Calculated properties

According to N12, trigonal PtNiSi in P3m1, #156 has a volume of 13 Å³/atom. According to DFT-PBEsol, tetragonal CaSr2InO in P4/mmm, #123 has a volume of 26 Å³/atom. At the PET-OMat-S (machine-learned potential) level, Mn3Rh in Pm-3m (remark: without LO-TO splitting) shows a top optical phonon of 252 cm-1. According to MS1, tetragonal W2MoB2 in P4/mbm, #127 has an energy of formation of -0.2 eV/atom. At the DFT-HSE06 level, trigonal RhPt2Ge2 in P-3m1, #164 (remark: without LO-TO splitting) shows a top optical phonon of 235 cm-1. At the MACE-MPA-0 (machine-learned potential) level, orthorhombic Hf3NbSn2 in Amm2, #38 shows a transverse speed of sound in a polycrystal of 1.789 km/s and an elastic Debye temperature of 217.5 K. According to PBEsol+SOC, hexagonal PtNi5 in P-6m2, #187 (-0.75% (0001) biaxial strain) has a density of states within about 0.2 eV of the Fermi level of 2.020 states/eV per atom, a largest spin moment on one atom of 0.680 μB and a largest orbital moment on one atom, in size of 0.062 μB. According to r2SCAN+rVV10, rhombohedral Cd3MgS3Te in R3m, #160 has a hole mass (harmonic mean over directions) of 0.401 m_e. According to DFT-HSE06, tetragonal AuGaSe2 in P42/m, #84 (remark: without LO-TO splitting) has a top optical phonon of 289 cm-1. At the DFT-r2SCAN level, triclinic Ga3Sb3Te4Se2 in P-1, #2 shows a bulk modulus of 37 GPa. At the DFT-HSE06 level, tetragonal Cs3RbTe2 in P-4m2, #115 (-1.5% (001) biaxial strain) shows a calculated band gap of 2.5 eV. According to WC, orthorhombic V4CN3 in Cmm2, #35 (at the lattice parameters of Ta4CN3) has a density of states within about 0.2 eV of the Fermi level of 0.783 states/eV per atom. At the Stillinger-Weber (force field) level, monoclinic Cd6S4TeSe in Cm, #8 shows a transverse speed of sound in a polycrystal of 2.581 km/s and an elastic Debye temperature of 285.4 K. At the DFT-HSE06 level, orthorhombic Ca2CoPtN2 in Pmmm, #47 shows a volume of 16 Å³/atom. At the DFT-r2SCAN level, hexagonal Lu4SnC2Sb in P-6m2, #187 (remark: without LO-TO splitting) shows a top optical phonon of 523 cm-1. At the PET-OMAD-S (machine-learned potential) level, tetragonal TaW2Mo5 in I4/mmm, #139 shows a volume of 16 Å³/atom. At the DFT-PBEsol level, orthorhombic HfZr2TiO8 in Cmmm, #65 shows a calculated smallest direct gap of 2.590 eV. According to rVV10, MoS2 in P63mc has a lowest optical phonon at the zone centre (negative if imaginary) of 33.89 cm⁻¹. At the N12 level, trigonal BaCa2SrTaNbO9 in P3m1, #156 shows a mean electron mass of 0.95 m_e. At the DFT-HSE06 level, cubic HfFe4Au in F-43m, #216 shows a density of states within about 0.2 eV of the Fermi level of 0.505 states/eV per atom, a spin polarisation near the Fermi level of -10.85 % and a largest spin moment on one atom of 2.996 μB. According to DFT-HSE06, MgVCl6 in R-3 has a net moment of 0.1 μB/atom. At the DFT-HSE06 level, trigonal Mg2CdO3 in P-3m1, #164 (under 4 GPa) shows a volume of 10 Å³/atom. At the DFT (LDA) level, HfZn3 in Pm-3m shows a volume of 15 Å³/atom. According to PET-OMAD-S (machine-learned potential), Pb3ZnSSe3 in Amm2 has a shear modulus (Hill average) of 15.04 GPa, a Young's modulus (Hill average) of 39.80 GPa, a highest zone-centre vibration of the computed cell of 232.0 cm⁻¹, a Poisson's ratio (Hill average) of 0.323, a longitudinal speed of sound in a polycrystal of 2.797 km/s and a transverse speed of sound in a polycrystal of 1.429 km/s. At the MACE-MPA-0 (machine-learned potential) level, orthorhombic PbZnSn2Se4 in Pmmm, #47 (remark: without LO-TO splitting) shows a top optical phonon of 152 cm-1. At the DFT-r2SCAN level, AgAlTe2 in R-3m shows an energy of formation of -0.3 eV/atom. According to HISS, CsRb2NbSe3Te in Cm (+1% uniaxial strain along [010]) (remark: without LO-TO splitting) has a top optical phonon of 330 cm-1. At the WC level, PdPtSn4 in P4/mmm shows a volume of 22 Å³/atom. According to PET-MAD-S 1.6 (machine-learned potential), tetragonal Ta3In in P4/mmm, #123 (remark: without LO-TO splitting) has a top optical phonon of 169 cm-1. According to DFT-HSE06, ScLaZnIn in F-43m has a volume of 25 Å³/atom. At the DFT-HSE06 level, rhombohedral Pb2Zn5S5Te2 in R3m, #160 shows a calculated smallest direct gap of 0.915 eV and a hole mass (harmonic mean over directions) of 0.331 m_e. At the DFT-HSE06 level, tetragonal Fr2CsH3 in I4/mmm, #139 (at the lattice parameters of Fr2RbH3) shows a calculated smallest direct gap of 2.871 eV.